Calculated properties

crystal; space group; case; method; remark; result
HgB2C8N8; P-3m1; -; HSE12+SOC; -; calculated smallest direct gap 6.946 eV
ScAuZnAl; F-43m; (110) facet, 6.8 Å film; PET-MAD-S 1.6 (machine-learned potential); -; surface energy 1.1 J/m2
Hf2TiSe2Te4; -; Bi dopant on a Te site (BiTe) (next to 3 Hf) in a sheet, 1 in 12; r²SCAN+D3(BJ)-ATM; -; work function 5.1 eV
NbIr8; I4/mmm; (110) facet, 11.6 Å film; DFT-PBEsol; -; surface energy 3.2 J/m2
SrAl4O7; C2/c; Cd substituting for Al (site 1 of 2), 1 in 16; DD-RSH-CAM; -; "calculated gap between filled and empty levels 5.694 eV; net spin moment of the cell 1 μB; largest spin moment on one atom 0.722 μB"
Y11ScPd2Ni2; Pm; far pair; MACE-MPA-0 (machine-learned potential); -; interaction energy of the pair (negative for attraction) -0.084 eV
V3Cr; Immm; -; PET-OMat-S (machine-learned potential); -; bulk modulus 187 GPa
AlB2-type YB2; P6/mmm; O substituting for B, 1 in 16; DFT-PBEsol; -; density of states within about 0.4 eV of the Fermi level 0.277 states/eV per atom
Cd2OSe; I-42d; (110) facet, 7.9 Å film; DFT-PBEsol; -; surface energy 0.5 J/m2
ScZr2ZnN; P4/mmm; -; DFT (r2SCAN); -; "lattice constant a 4.438 Å; lattice constant c 4.357 Å"
Ba2As; Fm-3m; (110) surface, 10.9 Å film; vdW-DF2; doubtful: it includes the strain energy of another functional's geometry; surface energy 0.4 J/m2
cadmium indium oxide (CdIn2O4); I4_1/amd; Hf dopant on an In site (HfIn), 1 in 8; hybrid DFT (HSE06); -; "calculated widest gap near the Fermi level 2.371 eV; calculated gap between filled and empty levels 0.000 eV"
Ca4Al3Si; Pmm2; neutral Al self-interstitial (Al(i)), 32-atom cell; DFT (r2SCAN); -; largest shift of a host atom 0.355 Å
BaY4In5; P4/mmm; (110) facet, 10.7 Å film; DFT-PBEsol; -; work function 3.3 eV
Co2Ag2Cu; R3m; (11-20) facet, 4.0 Å film; DFT-PBEsol; -; "density of states within about 0.2 eV of the Fermi level 0.912 states/eV per atom; spin polarisation near the Fermi level -66.98 %; largest spin moment on one atom 1.929 μB"
TaIrCu4; F-43m; -; LAK; -; density of states within about 0.4 eV of the Fermi level 0.304 states/eV per atom
YScIn2N4; I-4m2; (100) facet, 9.4 Å film; vdW-DF3-opt1; doubtful: it includes the strain energy of another functional's geometry; surface energy 1.1 J/m2
Ta6Ru5Rh; -; (100) film, about 12 Å thick ({110} on the underlying tetragonal axes), with Co for the outermost Ru; DFT-PBEsol; -; "mean distance to the nearest neighbour 2.543 Å; height between the outermost atoms 10.37 Å; distance from a replaced site to the nearest atom of the rest of the film 2.383 Å"
rhombohedral BaBiO3; R-3; -; rev-vdW-DF2; -; density of states within about 0.4 eV of the Fermi level 0.095 states/eV per atom
ThOsSi3; I4mm; Ge substituting for Si (5-fold site), 16.7% Ge; r²SCAN+SOC; -; density of states within about 0.4 eV of the Fermi level 0.331 states/eV per atom
Sc5Al3; I4/mmm; (100) facet, 8.7 Å film; DFT (r2SCAN); -; "mean distance to the nearest neighbour 2.917 Å; distance between the film's outermost nuclei 6.668 Å; shortest distance between two atoms 2.893 Å"
Tl4InBr5; I4/m; (110) facet, 22.0 Å film; hybrid DFT (HSE06); -; "mean distance to the nearest neighbour 3.216 Å; distance between the film's outermost nuclei 20.80 Å; shortest distance between two atoms 3.054 Å"
Sr3In2As4; C2/m; -; SevenNet-l3i5 (machine-learned potential); -; bulk modulus 31 GPa
tin ditelluride (SnTe2); P-3m1; (0001) facet, 22.8 Å film; hybrid DFT (HSE06); -; calculated band gap 0.0 eV